Calculated properties

crystal & space group & system & method & remark & result \\
\hline
W(110)/amorphous Al$_2$O$_3$/W(110) with an excess of 6.2 O atoms nm⁻² & - & Al atom (bonded to 3 O at 1.76 to 1.79 Å and 1 W at 2.81 Å; 3.3 Å from the defect's centre; 2.6 Å into the amorphous Al2O3 from the electrode's outer plane) at Cl on O's site (1.8 Å into the amorphous Al2O3 from the electrode's outer plane) in a stack & LAK ΔSCF on r²SCAN geometries & atoms' shifts narrowly missed their lab check; one small model of the interface; the stack has a lower, rebuilt form; includes a wider rearrangement of the stack; atoms move off their sites; the frozen core made Al's shifts 12% off in test molecules & Al 2p binding energy shift with respect to the same atom without the defect -1.56 eV \\
a-Al$_2$O$_3$ on SnO(001) & - & Al atom (bonded to 6 O at 1.83 to 1.99 Å; 2.6 Å into the amorphous Al2O3 from the interface) in a stack & PBEsol ΔSCF on HSE06+D3(BJ) geometries & atoms' shifts narrowly missed their lab check; one small model of the interface; the frozen core made Al's shifts 12% off in test molecules & Al 2p binding energy shift relative to the average inside the amorphous Al$_2$O$_3$ -0.45 eV; initial-state (IS) term of the Al 2p core-level shift (CLS) with the mean line inside the amorphous Al$_2$O$_3$ taken as zero -0.27 eV; ΔBE(Al 2p) from final-state screening (vs. a-Al$_2$O$_3$ interior average) -0.18 eV \\
4H-SiC & P63mc & Al on Si's site next to interstitial O, 4H polytype, charge -1, on the Si site with 4 C at 1.88 to 1.89 Å, atom: Al with 4 C at 1.99 to 2.07 Å and 1 O at 2.20 Å, part of the defect & PBEsol ΔSCF on r²SCAN geometries & such values missed their lab check, which had only other elements & Al 2p core-level binding energy shift relative to substitutional Al on the Si site in charge state -1 0.25 eV \\
alpha-Al$_2$O$_3$ & R-3c, no. 167 & $\mathrm{Ir_{i}}$ center, charge -1, atom: Al with 5 O at 1.75 to 2.25 Å and 1 Ir at 2.20 Å, 2.2 Å from the defect & PBEsol ΔSCF on r²SCAN geometries & such values missed their lab check, which had only other elements & ΔE$_B$(Al 2p) relative to the perfect crystal -1.29 eV \\